Calculated properties

[HSE06] monoclinic NaMgScMoO6 (space group P2_1): calculated minimum direct energy gap = 4.19 eV
[HSE06] hexagonal Ba2Zn2Sb2O (space group P6_3/mmc): calculated minimum direct energy gap = 1.38 eV